Simulation summary

rev-vdW-DF2 gives Ru(hfac)2(CO)2 adsorbed on Ru(0001) precovered with 13.2 Al per nm² (1.59 nm² cell, hfac: hexafluoroacetylacetonate) (remark: the surface itself rearranges; an adsorbed state may be short-lived; the search may have missed a lower arrangement of the layer) a length of the longest C-C bond within the adsorbed species of 1.54 angstrom and a d_max(C-F) within the adsorbate of 1.38 angstrom. rev-vdW-DF2 gives Rh(EtCp)(cod) adsorbed on Rh(111) precovered with 5.7 NH per nm² (1.57 nm² cell, cod: 1,5-cyclooctadiene) a length of the longest C-C bond within the adsorbed species of 1.54 angstrom and a d_max(Rh-C) within the adsorbate of 2.29 angstrom.